First-principles data

- Ge, substitutional Cu impurity, at the measured lattice, charge 0, spin 1/2, about Cs symmetry, nucleus: Ge with 4 Ge at 2.45 to 2.46 Å, 3.99 Å from the atom with the most spin, mean of 2 alike: PBEsol on HSE06 geometries (remark: probably depends on the cell's size; sensitive to the k-mesh; rough, as it's sensitive to the k-mesh; the isotropic part lacks core polarization) isotropic ⁷³Ge hyperfine constant -5.19 MHz, uniaxial part (A∥ − A_iso)/2 of the Ge-73 hyperfine tensor -1.90 MHz